DFT results

Calculations on the (110) rock-salt manganese(II) oxide surface (4.7 Å thin film) with DFT (PBE) (remark: not the ground state) yield a mean nearest-neighbour (NN) spacing of 2.124 Å, a slab thickness between the outermost nuclei of 3.032 Å and a min. internuclear distance of 2.064 Å.

Calculations on the (10$\bar{1}$0) Cd$_6$Te$_5$Se surface (P31m) (13.9 Å thin film) with DFT (PBE) yield a mean nearest-neighbour (NN) spacing of 2.774 Å, a slab thickness between the outermost nuclei of 12.03 Å and a min. internuclear distance of 2.673 Å.

Calculations on the (11$\bar{2}$0) CoNiSi$_4$ surface (R$\bar{3}$m) (9.4 Å thin film) with DFT (PBEsol) yield a mean nearest-neighbour (NN) spacing of 2.289 Å, a slab thickness between the outermost nuclei of 7.626 Å and a min. internuclear distance of 2.261 Å.

With DFT (PBEsol), we obtain for the (100) SrCuNiAs$_2$ surface (I$\bar{4}$m2) (6.2 Å thin film) a mean nearest-neighbour (NN) spacing of 2.495 Å, a slab thickness between the outermost nuclei of 4.510 Å and a min. internuclear distance of 2.297 Å.

Calculations on the (110) MgMnN$_2$ surface (I$\bar{4}$2d) (4.8 Å thin film) with DFT (PBEsol) (remark: doubtful) yield a mean nearest-neighbour (NN) spacing of 1.783 Å, a slab thickness between the outermost nuclei of 3.566 Å and a min. internuclear distance of 1.634 Å.

Calculations on the (100) TiVO$_4$ surface (I$\bar{4}$m2) (7.5 Å thin film) with DFT (PBE) yield a mean nearest-neighbour (NN) spacing of 1.838 Å, a slab thickness between the outermost nuclei of 6.116 Å and a min. internuclear distance of 1.743 Å.

Calculations on an ultrathin sheet of ScAgBr$_4$ (P2/m) (2-layer-thick film) with PBE+D3(BJ) yield a mean nearest-neighbour (NN) spacing of 2.678 Å, a thickness d from the bottommost to the topmost atom of 9.434 Å and a mean interlayer distance of 6.218 Å.

Calculations on the (100) ordered Si$_{1.5}$Ge$_{0.5}$C surface (Imm2) (6.2 Å thin film) with DFT (PBEsol) yield a mean nearest-neighbour (NN) spacing of 1.932 Å, a slab thickness between the outermost nuclei of 5.955 Å and a min. internuclear distance of 1.809 Å.

With DFT (r2SCAN), we obtain for the (100) surface of Cd5S2Se2Te (I-4m2) (4.3 Å film) a mean nearest-neighbour (NN) spacing of 2.548 Å, a slab thickness between the outermost nuclei of 3.508 Å and a min. internuclear distance of 2.464 Å.

With DFT (PBEsol), we obtain for the (110) NiZnAs$_2$Te$_2$ surface (Pmn2$_1$) (8.2 Å thin film) a mean nearest-neighbour (NN) spacing of 2.448 Å, a slab thickness between the outermost nuclei of 6.785 Å and a min. internuclear distance of 2.333 Å.

Calculations on the (0001) D019 Ti$_3$In surface (P6$_3$/mmc) (7.1 Å thin film) with DFT (PBEsol) yield a mean nearest-neighbour (NN) spacing of 2.849 Å, a slab thickness between the outermost nuclei of 5.033 Å and a min. internuclear distance of 2.831 Å.

With DFT (PBEsol), we obtain for the (110) ThSi2-type barium digermanide surface (I4$_1$/amd) (10.0 Å thin film) a mean nearest-neighbour (NN) spacing of 2.754 Å, a slab thickness between the outermost nuclei of 8.358 Å and a min. internuclear distance of 2.401 Å.

Calculations on the (010) hafnium silicate surface (Cmmm) (9.8 Å thin film) with DFT (PBE) yield a mean nearest-neighbour (NN) spacing of 1.868 Å, a slab thickness between the outermost nuclei of 8.952 Å and a min. internuclear distance of 1.739 Å.

With DFT (PBEsol), we obtain for the (11$\bar{2}$0) ordered Cd$_{0.5}$Hg$_{0.5}$S$_{0.5}$Se$_{0.5}$ surface (R3m) (4.2 Å thin film) a mean nearest-neighbour (NN) spacing of 2.490 Å, a slab thickness between the outermost nuclei of 2.753 Å and a min. internuclear distance of 2.445 Å.

With DFT (PBE), we obtain for the (101) cupric oxide surface (P4$_2$/mmc) (10.3 Å thin film) a mean nearest-neighbour (NN) spacing of 1.901 Å, a slab thickness between the outermost nuclei of 8.744 Å and a min. internuclear distance of 1.845 Å.

With PBE+D3(BJ), we obtain for an ultrathin sheet of I-copper tungsten sulfide (2-layer-thick film) a mean nearest-neighbour (NN) spacing of 2.261 Å, a thickness d from the bottommost to the topmost atom of 7.570 Å and a mean interlayer distance of 4.958 Å.

Calculations on the (110) zirconium silicate surface (I4$_1$/amd) (4.7 Å thin film) with DFT (PBEsol) yield a mean nearest-neighbour (NN) spacing of 1.731 Å, a slab thickness between the outermost nuclei of 4.237 Å and a min. internuclear distance of 1.645 Å.

With DFT (PBE), we obtain for the (100) IrNiSi$_2$ surface (Pmn2$_1$) (3.5 Å thin film) a mean nearest-neighbour (NN) spacing of 2.245 Å, a slab thickness between the outermost nuclei of 1.816 Å and a min. internuclear distance of 2.223 Å.

With PBE+D3(BJ), we obtain for an ultrathin sheet of Zr$_2$TiSnN$_4$Cl$_4$ (Fmm2) (3-layer-thick film) a mean nearest-neighbour (NN) spacing of 2.201 Å, a thickness d from the bottommost to the topmost atom of 21.65 Å and a mean interlayer distance of 8.037 Å.

With DFT (PBEsol), we obtain for the (010) ordered NbAs$_{0.5}$P$_{0.5}$ surface (Imm2) (3.4 Å thin film) a mean nearest-neighbour (NN) spacing of 2.430 Å, a slab thickness between the outermost nuclei of 4.778 Å and a min. internuclear distance of 2.393 Å.

Calculations on the (100) AlBP$_2$ surface (C2/m) (17.6 Å thin film) with DFT (PBEsol) yield a mean nearest-neighbour (NN) spacing of 2.005 Å, a slab thickness between the outermost nuclei of 15.84 Å and a min. internuclear distance of 1.905 Å.

With DFT (PBE), we obtain for the (10$\bar{1}$0) ZnSiCl$_6$ surface (R$\bar{3}$) (5.3 Å thin film) (remark: doubtful: the cells may differ in a second way, such as a distortion that only some of them made, so their differences needn't come from the stated change) a mean nearest-neighbour (NN) spacing of 2.117 Å, a slab thickness between the outermost nuclei of 9.707 Å and a min. internuclear distance of 2.032 Å.

Calculations on the (11-20) surface of Cd2HgZn2S5 (R3m) (6.0 Å film) with DFT (r2SCAN) yield a mean nearest-neighbour (NN) spacing of 2.382 Å, a slab thickness between the outermost nuclei of 4.592 Å and a min. internuclear distance of 2.247 Å.

Calculations on the (110) zinc-blende aluminum phosphide surface (F$\bar{4}$3m) (9.7 Å thin film) with DFT (PBEsol) yield a mean nearest-neighbour (NN) spacing of 2.342 Å, a slab thickness between the outermost nuclei of 8.095 Å and a min. internuclear distance of 2.318 Å.